DFT results

compound, symmetry, system, functional, remark, result
PtPdIr6Si4, #6, -, GGA-PBEsol, -, density of states within about 0.4 eV of the Fermi level 0.486 states/eV per atom
ZrTa6C7, C2/m, +2% biaxial strain in the (001) plane, SCAN, -, density of states within about 0.4 eV of the Fermi level 0.295 states/eV per atom
MgCu5S5Se, P3m1, -1.5% biaxial strain in the (0001) plane, MS-PBEl, -, "density of states within about 0.4 eV of the Fermi level 0.675 states/eV per atom; energy relative to the unstrained cell 3.583 meV/atom; mean in-plane stress, positive in tension -1.592 GPa"
Pd6PbSb, #8, -, r²SCAN, -, density of states within about 0.4 eV of the Fermi level 0.427 states/eV per atom; energy relative to the P4/mmm order -0.416 meV/atom
FeAg2, Pnma, -, DFT-LDA, -, density of states within about 0.4 eV of the Fermi level 0.599 states/eV per atom; spin polarisation near the Fermi level -46.94 %; largest spin moment on one atom 2.694 μB
HfAlNbN3, #164, ordered P-3m1 structure with 33% unlike-atom pairs, TASK, -, density of states within about 0.4 eV of the Fermi level 0.235 states/eV per atom
TiWMn4, #164, -, AM05, -, density of states within about 0.4 eV of the Fermi level 1.343 states/eV per atom
VMo3B4, Cmc21, Cmc21 order with 40% unlike pairs, r2SCAN+SOC, -, density of states within about 0.4 eV of the Fermi level 0.488 states/eV per atom
Cd5Al2, C2/c, on the lattice of Ag5Al2, GGA-PBEsol, -, density of states within about 0.4 eV of the Fermi level 0.344 states/eV per atom
Y3MnAl3SiGe, P-6, no spin, WC, -, density of states within about 0.4 eV of the Fermi level 0.759 states/eV per atom
CrTa4NbGe6, #10, -, MS1, -, density of states within about 0.4 eV of the Fermi level 0.575 states/eV per atom; spin polarisation near the Fermi level 3.42 %; largest spin moment on one atom 3.059 μB
C12H12Br4CuN2, #2, at p = 8 GPa, HSE06+D3(BJ), doubtful: the cell isn't fully relaxed, density of states within about 0.4 eV of the Fermi level 0.064 states/eV per atom
ZrPdCuIn, #215, -, mBEEF, -, density of states within about 0.4 eV of the Fermi level 0.389 states/eV per atom
Ag2B, #71, at p = 4 GPa, r²SCAN, -, density of states within about 0.4 eV of the Fermi level 0.397 states/eV per atom
TiCo6Si5, Cmmm, at 1.5 GPa, GGA-PBEsol, -, density of states within about 0.4 eV of the Fermi level 0.758 states/eV per atom; largest spin moment on one atom 0.000 μB
Zr4Ti4CuAg3, Cm, +1.5% biaxial strain in the (010) plane, DFT-LDA, -, density of states within about 0.4 eV of the Fermi level 0.920 states/eV per atom
Sc8Co4SnSb3, Cm, -, HSE, -, density of states within about 0.4 eV of the Fermi level 0.213 states/eV per atom
Sc2IrNi2Pt, #15, strained +3.38% in shear between [001] and [010], HISS, -, density of states within about 0.4 eV of the Fermi level 0.546 states/eV per atom; energy relative to the unstrained cell 4.085 meV/atom; shear stress 2.550 GPa
MnRu2As, #123, spin-parallel state, GGA-PBEsol, -, density of states within about 0.4 eV of the Fermi level 0.627 states/eV per atom; spin polarisation near the Fermi level 47.52 %; largest spin moment on one atom 3.234 μB
Pb3TaSn2O9, P-3m1, -, MVS, -, density of states within about 0.4 eV of the Fermi level 0.274 states/eV per atom
Hf4TaSe5Te5, #156, -, r2SCAN+rVV10, -, density of states within about 0.4 eV of the Fermi level 0.280 states/eV per atom
Sc4Te3Se, #225, -, GGA-PBEsol, -, density of states within about 0.4 eV of the Fermi level 0.727 states/eV per atom
TaNb10, #12, (001) plane strained biaxially by +1.5%, GGA-PBEsol, -, "density of states within about 0.4 eV of the Fermi level 1.376 states/eV per atom; energy relative to the unstrained cell 3.979 meV/atom; mean in-plane stress, positive in tension 2.627 GPa"
Fe3Ir2PdNi6, Pmm2, -1.2% biaxial strain in the (001) plane, GGA-PBEsol, -, "density of states within about 0.4 eV of the Fermi level 1.032 states/eV per atom; spin polarisation near the Fermi level -27.40 %; largest spin moment on one atom 2.953 μB; energy relative to the unstrained cell 3.406 meV/atom; mean in-plane stress, positive in tension -3.978 GPa"
KHf2PbSe6, #15, -, GGA-PBEsol, -, density of states within about 0.4 eV of the Fermi level 0.207 states/eV per atom
Pt4CoCuAl6, #139, -, LAK, -, density of states within about 0.4 eV of the Fermi level 0.340 states/eV per atom
Fe5Pt4, #139, spin polarization neglected, r²SCAN, -, density of states within about 0.4 eV of the Fermi level 1.511 states/eV per atom
Sn5Ge10Pb, #156, "+2% biaxial strain in (0001), no Poisson relaxation", r²SCAN, -, "density of states within about 0.4 eV of the Fermi level 0.103 states/eV per atom; mean in-plane stress, positive in tension 2.405 GPa"
FeAg3F7, #65, strained +5.4% in shear between [100] and [001], GGA-PBEsol, -, density of states within about 0.4 eV of the Fermi level 0.518 states/eV per atom; spin polarisation near the Fermi level 34.52 %; largest spin moment on one atom 3.983 μB; energy relative to the unstrained cell 1.063 meV/atom; shear stress 0.573 GPa
Ni4V2Ge5, #72, "+2% [100] uniaxial strain, lateral dimensions fixed", r2SCAN+rVV10, -, density of states within about 0.4 eV of the Fermi level 0.649 states/eV per atom
TaMoRh2, #123, -, GGA-PBEsol, -, density of states within about 0.4 eV of the Fermi level 0.711 states/eV per atom
Zr5BSn3, #193, -, GGA-PBEsol, -, density of states within about 0.4 eV of the Fermi level 0.587 states/eV per atom